First-principles data

Formula  Symmetry  Method  Remark  Formation energy from the elements [eV atom⁻¹]  experiment
VS  Fm-3m  PBEsol  not the ground state  -0.63  VS (B8, P63/mmc): formation enthalpy = -188 kJ/mol (298 K)
Ca2Sn4Se3S3  P2/m  LDA  -  -0.98  -
MgGa2SiN4  I-42m  RPA@r²SCAN  -  -0.95  -
PtCo2CuAl4  R-3m  PBEsol  -  -0.60  -